Relaxed structures from a DFT study of one impact of a neutral 5 eV Cl atom on a rearranged form of amorphous Si3N4 with NH2 and NH; incident along the normal, aimed at a point 0.1 Å from the highest Si atom, on a line that passes 0.60 Å from H 0.7 Å above the top and 0.66 Å from N at the top

They can include metastable forms, forms that only their symmetry keeps from distorting, and reference structures, such as a clean host or a free molecule. Many lattices were held, and may come from another functional. Learned potentials proposed many of the starting structures, and made any amorphous part.

A slab after an impact (1 Cl, 56 H, 92 N and 62 Si atoms, net moment 1 μB), relaxed in r2SCAN with the first 54 atoms held:
211
Lattice="-10.1355 10.8538 0 -11.3213 -10.8538 0 0 0 24.2" pbc="T T F"
H -9.133 -6.306 2
H -8.54 4.547 2
H -11.556 -6.593 2.169
H -15.703 2.331 2.18
H -4.975 2.331 2.18
H -10.963 4.261 2.169
H -18.052 -3.519 2.398
H -7.324 -3.519 2.398
H -15.069 -2.802 2.417
H -4.34 -2.802 2.417
H -17.973 2.948 2.589
H -7.245 2.948 2.589
H -15.792 -0.397 2.727
H -5.063 -0.397 2.727
H -16.229 4.859 2.786
H -5.5 4.859 2.786
Si -10.314 -6.276 2.898
Si -9.721 4.578 2.898
H -9.366 -2.286 3.009
H -8.773 8.568 3.009
H -11.715 -9.051 3.179
H -11.122 1.802 3.179
N -7.587 -3.935 3.282
N -6.995 6.919 3.282
N -13.239 -4.598 3.483
H -19.083 -0.472 3.474
H -8.355 -0.472 3.474
Si -16.265 1.868 3.478
Si -5.536 1.868 3.478
N -17.746 2.662 3.536
N -7.018 2.662 3.536
N -12.646 6.255 3.483
H -10.863 -1.938 3.608
N -15.983 0.144 3.553
N -5.254 0.144 3.553
H -12.725 0.884 3.606
H -1.996 0.884 3.606
H -10.27 8.916 3.608
N -10.362 -4.662 3.706
Si -14.621 -3.364 3.714
Si -3.893 -3.364 3.714
N -9.769 6.191 3.706
N -13.318 0.096 3.828
N -2.59 0.096 3.828
Si -6.53 -5.104 3.882
Si -9.091 -3.468 3.867
Si -5.938 5.75 3.882
Si -8.498 7.385 3.867
N -11.715 -2.3 4.019
N -11.122 8.554 4.019
N -10.128 -7.307 4.276
N -9.535 3.546 4.276
N -18.792 -0.411 4.433
N -8.064 -0.411 4.433
Si -11.82 -4 4.265
Si -11.227 6.858 4.27
Si -11.435 -8.459 4.534
N -15.877 -4.25 4.536
Si -10.864 2.41 4.531
N -5.161 -4.236 4.55
Si -14.773 0.461 4.66
Si -4.043 0.463 4.662
N -12.932 -7.55 4.798
Si -8.442 -7.423 4.782
Si -13.314 -5.839 4.814
N -14.251 -2.097 4.791
N -3.522 -2.105 4.796
Si -12.765 -1.192 4.811
Si -2.033 -1.189 4.817
N -15.082 2.164 4.791
N -4.349 2.157 4.8
N -12.349 3.346 4.781
Si -7.849 3.424 4.784
Si -12.737 5.049 4.834
N -7.474 -5.982 5.088
N -6.856 4.849 5.085
N -10.825 -9.773 5.596
N -8.973 -3.023 5.565
Si -18.516 -1.614 5.632
Si -7.874 -1.603 5.641
Si -19.231 0.773 5.629
Si -8.567 0.774 5.617
N -10.287 1.076 5.593
N -8.31 7.822 5.557
N -12.215 -4.883 5.714
Si -13.87 3.027 5.671
Si -3.131 3.002 5.697
N -11.659 6.024 5.739
N -14.698 -6.135 5.863
N -14.124 4.741 5.885
N -6.333 -2.152 6.048
N -7.723 2.234 6.004
N -18.426 2.257 6.011
N -16.993 -2.194 6.077
Si -15.325 -1.845 6.13
Si -4.652 -1.84 6.08
Si -15.519 -4.637 6.213
Si -4.838 -4.626 6.238
N -15.028 -0.126 6.297
N -4.307 -0.142 6.299
N -12.446 -0.485 6.424
N -1.704 -0.46 6.412
Si -7.382 -5.761 6.808
N -8.163 -0.363 6.842
N -18.693 -0.346 6.816
Si -6.72 5.05 6.803
Si -10.937 0.117 7.007
Si -0.18 0.129 6.962
Si -9.408 -3.822 7.124
N -14.79 -3.228 7.067
N -4.184 -3.191 7.095
N -13.303 2.137 7.059
N -2.586 2.107 7.113
Si -8.715 7.001 7.104
N -16.929 -4.604 7.226
N -6.27 -4.563 7.243
Si -13.684 0.419 7.23
N -9 -5.532 7.326
Si -2.967 0.374 7.264
N -8.338 5.288 7.31
Si -12.058 -5.204 7.368
Si -11.449 5.715 7.398
N -6.046 3.68 7.53
Si -6.662 -2.912 7.628
H -5.491 0.913 7.609
H -16.146 1.043 7.563
Si -17.85 2.444 7.642
Si -7.138 2.413 7.631
N -16.814 3.753 7.555
N -11.502 -6.827 7.7
Si -17.311 -2.956 7.663
N -10.911 4.083 7.719
N -9.735 9.569 7.718
N -11.004 -3.916 7.812
N -10.301 6.936 7.777
N -10.549 -1.292 7.932
Si -12.526 -8.202 8.139
N -8.329 -2.89 8.145
Si -11.956 2.706 8.112
N -7.644 7.912 8.161
N -11.487 -9.591 8.299
Si -17.773 -0.22 8.283
Si -7.229 -0.243 8.322
N -6.247 1.123 8.281
N -16.877 1.203 8.274
N -10.923 1.313 8.286
H -5.457 3.865 8.335
Si -9.905 -6.647 8.386
N -13.407 -5.056 8.413
H -16.233 3.952 8.362
Si -9.288 4.233 8.376
N -12.805 5.917 8.457
N -9.105 -8.172 8.633
Si -14.195 -3.578 8.638
N -16.774 -1.593 8.607
N -8.524 2.687 8.623
Si -13.502 7.453 8.598
Si -10.67 8.404 8.568
Si -11.426 -2.541 8.746
N -6.253 -1.616 8.704
H -5.289 -1.327 8.836
N -12.271 8.622 8.794
Si -19.84 -1.586 8.912
N -3.346 0.077 8.937
N -14.006 0.195 8.907
H -13.605 -5.878 8.995
Si -9.251 -1.626 9.006
H -13.043 5.083 9.008
N -13.063 -2.402 9.227
H -14.853 0.707 9.164
Si -10.024 -9.515 9.319
H -3.943 0.813 9.316
Si -9.487 1.388 9.321
N -19.11 -0.096 9.394
N -8.538 -0.104 9.446
N -13.257 -7.714 9.634
H -16.564 -1.731 9.596
N -12.748 3.187 9.572
N -15.51 -3.811 9.772
Si -3.023 -1.309 9.925
H -13.428 2.521 9.928
N -10.155 -6.105 10.019
N -4.082 -2.709 10.029
N -9.484 4.808 10.006
N -9.677 8.61 9.986
H -10.675 -5.241 10.14
N -10.297 -2.443 10.099
Si -13.459 -0.933 10.052
H -2.537 2.449 10.074
H -9.958 5.702 10.098
H -12.583 -7.385 10.325
H -12.126 3.46 10.331
H -5.036 -2.757 10.364
H -8.621 4.841 10.545
H -9.333 -6.097 10.617
H -15.218 -4.274 10.641
H -9.976 -3.27 10.591
H -9.477 7.891 10.669
N -10.496 -9.233 10.943
H -11.81 0.57 10.867
N -9.965 1.787 10.923
N -12.202 -0.36 11.005
H -9.959 2.787 11.126
H -10.627 -8.258 11.205
H -11.473 -1.013 11.285
Cl -15.04 -1.333 11.371
N -2.547 -0.748 11.447
H -1.831 -0.027 11.484
H -20.039 1.159 11.626
H -9.464 1.285 11.65
H -2.425 -1.417 12.198
